Simulation summary

| compound | space group | case | functional | remark | workfunction [eV] |
|---|---|---|---|---|---|
| ZrSnS2Se2 | C2/m | sheet, 1 layer | rVV10 | doubtful | 6.3 |
| Sn4PSe3 | I4/mmm | (100) surface, 8.7 Å film | HSE06 | - | 4.2 |
| MgYCu₂ | No. 225 | (110) face, 7.0 Å thick film | GGA-PBEsol | - | 3.3 |
| SrPd₄Si₂ | No. 136 | (001) face, 7.5 Å thick film | LDA | - | 3.6 |
| CoCrO₄ | No. 63 | (110) face, 8.9 Å thick film | GGA-PBEsol | doubtful | 4.7 |
| VWGeSi3 | Amm2 | (010) surface, 6.8 Å film | GGA-PBEsol | - | 4.3 |
| MgY₃N | No. 167 | (101̄0) face, 7.9 Å thick film | BEEF-vdW | - | 3.0 |
| Fe3Si | P63/mmc | (0001) surface, 8.1 Å film | rVV10 | - | 5.0 |
| MgNiN | No. 123 | (110) face, 13.2 Å thick film | HSE06 | doubtful | 4.1 |
| Ca₃Ag₂ | No. 127 | (100) face, 4.0 Å thick film | HSE06 | - | 2.7 |
| ScPt₂In | No. 123 | (110) face, 12.1 Å thick film | r2SCAN+SOC | - | 4.3 |
| LaNb2O6 | C2/m | (110) surface, 11.0 Å film | r²SCAN | - | 3.2 |
| V2Al3 | - | (100) film, about 9 Å thick ({310} on the underlying cubic axes) | MS0 | - | 3.9 |
| CaIr₂Sn₂ | No. 129 | (110) face, 4.4 Å thick film | r2SCAN+rVV10 | - | 3.9 |
| BaGeAs | No. 187 | (112̄0) face, 13.7 Å thick film | r²SCAN | - | 3.3 |
| GeSiC₂ | No. 40 | (100) face, 13.2 Å thick film | r²SCAN | - | 4.8 |
| Zr3Pt2PdZn3 | P-62m | (10-10) surface, 12.4 Å film | r²SCAN | - | 4.1 |
| ZrCoSi | No. 129 | (100) face, 5.6 Å thick film | r2SCAN+rVV10 | - | 4.0 |
| MgLu₂Ge₂ | No. 127 | (100) face, 14.1 Å thick film | optB88-vdW | - | 3.2 |
| Ni₂B | No. 62 | (010) face, 9.6 Å thick film | EV93 | - | 4.2 |
| V2W5 | - | (001) film, about 14 Å thick ({310} on the underlying cubic axes), with Ta for the outermost W | r²SCAN | - | 3.7 |
| VNi₅ | No. 65 | (100) face, 3.5 Å thick film | GGA-PBEsol | - | 5.0 |
| Fe₄Ir | No. 87 | (110) face, 9.1 Å thick film | GGA-PBEsol | - | 4.1 |
| Sc₅Ir₄In | No. 123 | (110) face, 8.8 Å thick film | GGA-PBEsol | - | 4.0 |
| AuAg₄Al | No. 65 | (010) face, 6.3 Å thick film | HSE06 | doubtful: the k-mesh, or the interpolation on it, may be too coarse | 4.3 |
| YWO₄ | No. 65 | (010) face, 13.8 Å thick film | TASK | - | 3.3 |
| Y₂RhSi₂ | - | slab cut parallel to the (100) plane, slab thickness of about 13 Å, surface indexed in the ordered cell | GGA-PBEsol | - | 3.4 |
| Ti₄CuZn | No. 123 | (110) face, 8.2 Å thick film | r²SCAN | - | 4.2 |
| Ti₂InN | No. 160 | (112̄0) face, 7.6 Å thick film | HISS | - | 3.4 |
| CaFeNiSi2 | I-4m2 | (100) surface, 5.8 Å film | PBEsol+SOC | - | 4.0 |
| RhCo₃Ni₂Al₆ | No. 12 | (001) face, 12.2 Å thick film | GGA-PBEsol | - | 4.9 |
| Ca3Pd2In3Ge | P-62m | (10-10) surface, 6.6 Å film | HSE12s | - | 2.9 |